| formula | space group | system | functional | result |
|---|---|---|---|---|
| BeGeN2 | Pna21 | (100) surface, 7.7 Å film | HSE06 | CBM depth below vacuum 3.52 eV |
| GaInCo₄Y₄ | C2 | - | r2SCAN | ν_H 0.307; polycrystalline longitudinal elastic wave velocity v_l 4.360 km/s; transverse sound velocity v_t of the polycrystalline aggregate 2.300 km/s; Debye temperature from elastic constants 285.7 K |
| MoNb₅Ta₂AsP₇ | P1 | well-separated dopants | r2SCAN | minimum Mo–Mo separation 6.098 Å |
| Sn₈Co(10-10) surface | P-62m | film 13.9 angstroms in thickness | PBEsol | density of states within about 0.2 eV of the Fermi energy 0.564 states/eV per atom |
| SrMg2In6 | Immm | - | HSE06 | calculated band gap E_g 0.00 eV |
| Tl₃Lu₅ | P6₃/mcm | V_Lu⁰ (8-fold site), 32-atom supercell, Tl-rich conditions | r2SCAN | energy of formation 1.85 eV |
| Rh₂SrB₂N | I4/mmm | K_Sr, 1/5 substitution | v2-sregTM | density of states within about 0.4 eV of the Fermi energy 0.331 states/eV per atom |
| AlV₃Nb₂ | R-3m | W_V, 1/12 substitution | r2SCAN | density of states within about 0.4 eV of the Fermi energy 0.993 states/eV per atom |
| Sc5TiIn6 | Immm | (001) surface, 13.3 Å film | PBEsol | density of states within about 0.2 eV of the Fermi energy 0.832 states/eV per atom; near-E_F spin polarization 16.49 %; maximum spin magnetic moment on a single atom 1.075 Bohr magnetons |
| Pb2CdSnTe4 | P4mm | Bi substituting for Te (next to 1 Cd, 1 Pb and 4 Sn), 1 in 16 | PBEsol | substitution energy 0.96 eV |
| AuBi | - | (10-10) film, about 12 Å thick, with Sn for the outermost Bi | HSE06 | calculated band gap E_g 0.00 eV |
| strontium zincate(10-10) surface | P3₁21 | film 6.5 angstroms in thickness | HSE06 | mean NN distance 2.006 Å; slab thickness between the outermost nuclei 5.460 Å; smallest interatomic separation 1.822 Å |
| AuZr₈(100) surface | I4/mmm | film 9.5 angstroms in thickness | PBEsol | surface energy per unit area 1.89 J/m^2 |
| Sn₂V₂S₃Se₅ | - | v_S⁰ (site 2 of 3) in a sheet, 36-site supercell | HSE06 | calculated largest gap near E_F 0.873 eV; net spin magnetization integrated over the cell 8 Bohr magnetons; maximum spin magnetic moment on a single atom 1.706 Bohr magnetons |
| hexagonal ditungsten trinitride | - | B_N (3-fold site), 1/24 substitution | r2SCAN+rVV10 | density of states within about 0.4 eV of the Fermi energy 0.206 states/eV per atom |
| Pt₅Se₉Te | P3m1 | Teᵢ⁰, 45-site supercell | LDA | density of states within about 0.4 eV of the Fermi energy 0.293 states/eV per atom |